Calculations on B2H6 adsorbed on a-Al₂O₃ with a surface OH coverage of 7.2 per nm² (1.11 nm² supercell) with r2SCAN+rVV10 (remark: includes a surface proton's move; one patch of a glass that a learned potential made; the slab has a lower form) yield a shortest distance from the molecule's B to the surface's O of 2.86 Å and a net Bader charge of the adsorbed molecule of -0.02 e.